compound & symmetry & system & functional & remark & vacuum work function [eV] \\
\hline
NiAs-type aluminium arsenide & P63/mmc, #194 & (11-20) facet, t_film = 5.6 Å & PBE & - & 5.27 \\
Fe3Ni2 & C2/m, #12 & (110) facet, t_film = 7.5 Å & PBE & - & 4.01 \\
manganous sulfide & - & (001) thin film, approximately 12 Å thick, with Fe on the outermost Mn sites & PBEsol & - & 4.55 \\
cadmium monoxide & Fm-3m, #225 & (001) facet, t_film = 7.1 Å & BLYP & doubtful & 4.75 \\